Calculated properties

G₀W₀@r²SCAN, with r²SCAN's spin-orbit correction gives MgZnTe2 in P-4m2 (light: 520, lifetime: 1, gap: G0W0, bands: semilocal) a calculated absorber band gap in the cell of 2.76 eV.

HSE06, with r²SCAN's spin-orbit correction gives Au₂S₂Sr in I4₁/amd (light: 405, lifetime: 1, gap: HSE06, bands: semilocal) a calculated absorber band gap in the cell of 2.31 eV.

HSE06, with r²SCAN's spin-orbit correction predicts that MgSnSb2 in I-42d has a calculated absorber band gap in the cell of 0.84 eV.

G₀W₀@r²SCAN, with r²SCAN's spin-orbit correction predicts that Ca₂PbTe₃ in Immm (light: 638, lifetime: 1, gap: G0W0, bands: semilocal) has a calculated absorber band gap in the cell of 2.07 eV.

HSE06, with r²SCAN's spin-orbit correction and a shift set by hand predicts that barium tantalum oxynitride in Pmc2₁ (light: lamp, lifetime: 1, gap: HSE06, bands: semilocal, shift: -0.6) (remark: with an input set by hand) has a calculated absorber band gap in the cell of 1.65 eV. When BaTaO2N (perovskite, Pm-3m) is measured, the optical gap is 1.9 eV (powder, 298 K, diffuse reflectance onset).

G₀W₀@r²SCAN, with r²SCAN's spin-orbit correction gives Al₂As₂GaLiSe₂ in P-4m2 (light: 520, lifetime: 1, gap: G0W0, bands: semilocal) a calculated absorber band gap in the cell of 2.77 eV.

HSE06, with r²SCAN's spin-orbit correction predicts that KNa2AcBi2Se6 in C2/m (light: 520, lifetime: 1, gap: HSE06, bands: semilocal) has a calculated absorber band gap in the cell of 2.00 eV.